HCO on Mo(321) with 3.0 preadsorbed (CH$_{3}$)$_{3}$CN per nm², supercell area of 1.67 nm² by rev-vdW-DF2 (remark: this method missed its lab check on clean surfaces; the layer has a lower arrangement that the search missed; the search may have missed a lower arrangement of the layer) → formation energy E$_{f}$ with respect to gaseous CH$_{4}$, H$_{2}$O and H$_{2}$ 0.37 eV
Ir adatom on its own (100) surface, Ir(100) by rev-vdW-DF2 (remark: this method missed its lab check) → formation energy with respect to Ir(s) 0.85 eV
CH2CH2OH adsorbed on Ru(0001) precovered with 1.9 (MeCp) per nm², 1.59 nm² cell by optB88-vdW//rev-vdW-DF2 (remark: the same calculation in rev-vdW-DF2 missed its lab check on clean surfaces) → formation energy E$_{f}$ with respect to gaseous CH$_{4}$, H$_{2}$O and H$_{2}$ 1.38 eV
self-trapped holes (a peroxide at charge +2) in amorphous In-Ga oxide (In:Ga = 1:5), on atoms within a few Å of an O site at the top of the valence band, originally bonded to Ga at 1.77 Å, Ga at 1.78 Å, Fermi level at the conduction band minimum, against the perfect film by DFT-r2SCAN (remark: a learned potential made the glass; not checked against measurements, and a related check on crystals missed; a single hole may be bound too weakly; one site in one model) → formation energy at charge +1 1.87 eV
CH2CHCH2 adsorbed on Pt(111) by rev-vdW-DF2 (remark: this method missed its lab check) → E$_{form}$ using CH$_{4}$ gas and H$_{2}$ gas as references 1.63 eV
adsorbed CN on θ-CuAl$_{2}$(101) with mixed Al/Cu termination by rev-vdW-DF2 (remark: this method missed its lab check) → formation energy E$_{f}$ with respect to gaseous CH$_{4}$, NH$_{3}$ and H$_{2}$ 2.38 eV
O interstitial near the SiO$_{2}$/4H-SiC(11-20) interface, 0.4 Å into the amorphous SiO2 from interface 2, bonded to 1 C + 2 Si at charge 0, bonded to 2 Si at charge -2, Fermi level at the VBM of 4H-SiC, against O2 molecules by DFT-HSE06 (remark: one site in one model; its rebonding leaves an atom further out short of a bond; not checked against measurements) → formation energy of the defect with charge q = -2 4.48 eV
interstitial In near the interface of amorphous Al2O3 on amorphous InGaZn4O7, 0.7 Å into the amorphous InGaZn4O7 from interface 2, bonded to 5 O at charge +3, bonded to 5 O at charge +1, Fermi level at the VBM of amorphous InGaZn4O7, against tetragonal In by HISS (remark: one site in one model; includes a wider rearrangement of the stack; the defect moves or rebonds away from this site; not converged with the cell's size; a hybrid's energy for a metal is a doubtful reference; not checked against measurements) → formation energy of the defect with charge q = +3 -8.51 eV
As_Al near the Al$_{2}$O$_{3}$/In$_{0.5}$Ga$_{0.5}$As(001) heterointerface on the cation-terminated face, 3.2 Å into the amorphous Al2O3 from interface 1, the upper cation-terminated (001) face of In0.5Ga0.5As against Al2O3, at a site bonded to 4 O, Fermi level at the VBM of In0.5Ga0.5As, against grey As and fcc Al by DFT-r2SCAN (remark: one site in one model; not converged with the cell's size; not checked against measurements) → formation energy of the defect with charge q = 0 5.81 eV
dmap adsorbed on Ni-terminated δ-Ni2Si(100) (axes b < a < c) precovered with 15.3 Si per nm², 1.05 nm² cell, dmap: 1-dimethylamino-2-propoxide by rev-vdW-DF2 (remark: this method missed its lab check on clean surfaces) → formation energy (gas-phase reference states: CH$_{4}$, H$_{2}$O, NH$_{3}$, H$_{2}$) 2.60 eV, change in adsorption energy relative to the clean surface (positive = weaker binding) -0.01 eV
vacant O site near the interface of orthorhombic-phase Hf$_{0.5}$Zr$_{0.5}$O$_{2}$(100) on amorphous Al$_{2}$O$_{3}$, 2.3 Å into the amorphous Al2O3 from interface 1, at a site bonded to 3 Al, Fermi level at the VBM of orthorhombic Hf0.5Zr0.5O2, against O2 molecules by DFT-r2SCAN (remark: one site in one model; not checked against measurements) → formation energy of the defect with charge q = +1 3.92 eV, formation energy of the defect with charge q = 0 6.82 eV
interstitial O near the interface of HfO2/SiO2 on Si0.75Ge0.25(001) strained to Si, 0.9 Å into the amorphous SiO2 from interface 1, the upper (001) face of Si0.75Ge0.25 against SiO2, bonded to 2 Si at charge 0, bonded to 2 Si at charge -2, Fermi level at the VBM of Si0.75Ge0.25, against O2 molecules by DFT-r2SCAN (remark: one site in one model; the defect moves or rebonds away from this site; not converged with the cell's size; its depth differs with its charge; not checked against measurements) → formation energy of the defect with charge q = -2 -3.03 eV
N on O's site near the interface of amorphous SiO2 on amorphous InGaZnO4, 0.3 Å into the amorphous SiO2 from interface 1, at a site bonded to 1 In + 1 Si + 1 Zn, Fermi level at the VBM of amorphous InGaZnO4, against N2 molecules and O2 molecules by HISS (remark: one site in one model; not checked against measurements) → formation energy of the defect with charge q = 0 5.03 eV
SiH$_{3}$SiH$_{2}$SiH$_{2}$* on Si-terminated Mo$_{3}$Si(110) precovered by CO* at 3.0 nm⁻², supercell area of 1.35 nm² by RPBE//rev-vdW-DF2 (remark: the same calculation in rev-vdW-DF2 missed its lab check on clean surfaces) → E$_{form}$ using SiH$_{4}$ gas and H$_{2}$ gas as references -0.70 eV
SiF2N(CH3)2 adsorbed on Si/Ti-terminated C54-TiSi2(131) (axes a < b < c) by r2SCAN+rVV10//rev-vdW-DF2 (remark: the same calculation in rev-vdW-DF2 missed its lab check) → formation energy against CH$_{4}$(g), NH$_{3}$(g), SiH$_{4}$(g), HF(g) and H$_{2}$(g) -3.30 eV
C$_{2}$H$_{5}$ on Al-terminated ZrAl$_{3}$(110) with the ZrAl₃-type (D0₂₃) structure by RPBE//rev-vdW-DF2 (remark: the same calculation in rev-vdW-DF2 missed its lab check) → E$_{form}$ using CH$_{4}$ gas and H$_{2}$ gas as references 1.47 eV
cyclo-CCCCCHCH adsorption structure on Ti$_{5}$Si$_{3}$(0001) with Si/Ti surface termination by rev-vdW-DF2 (remark: this method missed its lab check; the program warned about an electronic state) → E$_{form}$ using CH$_{4}$ gas and H$_{2}$ gas as references 6.97 eV
CN* on Si-terminated IrSi(011) (b < a < c) at a preadsorbed Si coverage of 15.3 nm⁻², supercell area of 1.57 nm² by optB88-vdW//rev-vdW-DF2 (remark: the same calculation in rev-vdW-DF2 missed its lab check on clean surfaces; the layer is metastable) → formation energy E$_{f}$ with respect to gaseous CH$_{4}$, NH$_{3}$ and H$_{2}$ 2.03 eV, change in adsorption energy relative to the clean surface (positive = weaker binding) -0.24 eV
In substituting for As near the interface between HfO$_{2}$ and In-terminated InAs(001), 8.2 Å into the InAs from interface 1, the upper cation-terminated (001) face of InAs against HfO2, at a site bonded to 4 In, Fermi level at the VBM of InAs, against tetragonal In and grey As by DFT-r2SCAN (remark: one site in one model; not checked against measurements) → formation energy of the defect with charge q = +1 2.33 eV, formation energy of the defect with charge q = 0 2.39 eV, formation energy of the defect with charge q = -1 2.76 eV, formation energy of the defect with charge q = -2 3.46 eV
a Si vacancy near the interface of HfO2/SiO2 on Si(001), 7.2 Å into the Si from interface 1, the upper (001) face of Si against SiO2, at a site bonded to 4 Si, Fermi level at the VBM of Si, against Si by DFT-HSE06 (remark: one site in one model; a nearby site is lower; a lower state of another sort isn't counted; not checked against measurements) → formation energy of the defect with charge q = +2 4.09 eV, formation energy of the defect with charge q = +1 3.97 eV, formation energy of the defect with charge q = 0 4.20 eV
missing O atom near the Si(001) interface with nitrided SiO$_{2}$, d = 2.7 Å into a-SiO$_{2}$ from interface 1, 2 Si nearest neighbors, E$_{F}$ − E$_{V}$(Si) = 0, O$_{2}$-molecule chemical potential by DFT-HSE06 (remark: one site in one model; not checked against measurements) → formation energy of the defect with charge q = +2 8.00 eV, formation energy of the defect with charge q = +1 6.78 eV, formation energy of the defect with charge q = 0 5.19 eV
SiH$_{2}$CH$_{3}$(ads) on (Ni,Si)-terminated NiSi(111) with CO(ads) already present at 8.6 nm⁻², supercell area of 1.16 nm² by optB88-vdW//rev-vdW-DF2 (remark: the same calculation in rev-vdW-DF2 missed its lab check on clean surfaces; the surface itself rearranges; the layer rearranges into a higher form than its reference, and a lower one may exist) → formation energy E$_{f}$ with respect to gaseous CH$_{4}$, SiH$_{4}$ and H$_{2}$ -0.07 eV, change in adsorption energy relative to the clean surface (positive = weaker binding) 0.69 eV
interstitial fluorine near the interface between amorphous HfO$_{2}$ and the underlying amorphous InGaZn$_{4}$O$_{7}$, 0.0 Å into the amorphous InGaZn4O7 from interface 1, bonded to 2 Hf + 1 Zn at charge -1, Fermi level at the VBM of amorphous InGaZn4O7, against F2 molecules by DFT-r2SCAN (remark: one site in one model; includes a wider rearrangement of the stack; not checked against measurements) → formation energy of the defect with charge q = -1 -1.20 eV
interstitial oxygen near the interface between amorphous HfO$_{2}$ and the underlying amorphous InGa$_{3}$Zn$_{2}$O$_{8}$, 0.7 Å deep in amorphous HfO$_{2}$ measured from interface 1, site bonded to 1 O for charge +2 and to 2 Hf + 2 Zn for charge -2, Fermi level at the VBM of amorphous InGa$_{3}$Zn$_{2}$O$_{8}$, O$_{2}$ molecules as reservoir by HISS (remark: one site in one model; includes a wider rearrangement of the stack; not checked against measurements) → formation energy of the defect with charge q = -1 3.41 eV, formation energy of the defect with charge q = -2 5.48 eV
chlorine interstitial in low-density a-InGaZnO$_{4}$ with a density of 4.75 g cm⁻³, at a site where it rests at charge -1 as a chloride ion, with Cl bonded to Zn at 2.25 Å, Fermi level at the conduction band minimum, against ½Cl2 by DFT-r2SCAN (remark: a learned potential made the glass; not checked against measurements; one site in one model) → formation energy at charge -1 -2.01 eV
missing O atom near the interface of a HfO$_{2}$ film on Ge(001), 1.1 Å into the amorphous HfO2 from interface 2, the lower (001) face of Ge against HfO2, at a site bonded to 1 Ge + 1 Hf, Fermi level at the VBM of Ge, against O2 molecules by DFT-HSE06 (remark: one site in one model; not checked against measurements) → formation energy of the defect with charge q = -1 4.84 eV, formation energy of the defect with charge q = -2 6.23 eV
CH$_{3}$CH$_{2}$CH$_{2}$* on Al-terminated Ni$_{2}$Al$_{3}$(10-11) by optB88-vdW//rev-vdW-DF2 (remark: the same calculation in rev-vdW-DF2 missed its lab check) → E$_{form}$ using CH$_{4}$ gas and H$_{2}$ gas as references 0.95 eV
RhCl adsorbed on Si-terminated MnP-type RhSi(011) (axes b < a < c) precovered with 7.6 Cl per nm², 1.58 nm² cell by optB88-vdW//rev-vdW-DF2 (remark: the same calculation in rev-vdW-DF2 missed its lab check on clean surfaces; the surface itself rearranges; the layer rearranges into a higher form than its reference, and a lower one may exist) → ΔE$_{f}$ (vs. Rh(s), HCl(g), H$_{2}$(g)) 0.14 eV
V_Ga near the interface of pseudomorphic Al$_{0.5}$Ga$_{0.5}$N on GaN(0001), GaN side of interface 1, 3.6 Å in, Ga-face GaN(0001) in contact with Al$_{0.5}$Ga$_{0.5}$N, bonded to 4 N, E$_{F}$ at VBM of GaN, against α-Ga by DFT-r2SCAN (remark: one site in one model; the defect moves or rebonds away from this site; not checked against measurements) → formation energy of the defect with charge q = +3 7.09 eV, formation energy of the defect with charge q = +2 7.45 eV
cyclo[CCCHCHCHCH] adsorbed on Ru/Si-terminated CsCl-type RuSi(110) precovered with 12.3 Si per nm², supercell area of 0.97 nm² by RPBE//rev-vdW-DF2 (remark: the same calculation in rev-vdW-DF2 missed its lab check on clean surfaces) → E$_{form}$ using CH$_{4}$ gas and H$_{2}$ gas as references 7.56 eV, change in adsorption energy relative to the clean surface (positive = weaker binding) -1.03 eV
interstitial O near the interface of amorphous HfO2 on amorphous SiO2, 6.0 Å into the amorphous HfO2 from interface 1, bonded to 2 O at charge +2, bonded to 3 Hf at charge -2, Fermi level at the VBM of amorphous HfO2, against O2 molecules by DFT-HSE06 (remark: one site in one model; includes a wider rearrangement of the stack; the defect moves or rebonds away from this site; not converged with the cell's size; its depth differs with its charge; not checked against measurements) → formation energy of the defect with charge q = -1 2.68 eV, formation energy of the defect with charge q = -2 3.86 eV
Sc(cyclo[CCHCHCHCH])CpCl adsorbed on Sc/Si-terminated ScSi(010) (axes c < a < b) by RPBE//rev-vdW-DF2 (remark: the same calculation in rev-vdW-DF2 missed its lab check) → ΔE$_{f}$ [Sc(s), CH$_{4}$(g), HCl(g), H$_{2}$(g) reference] 8.37 eV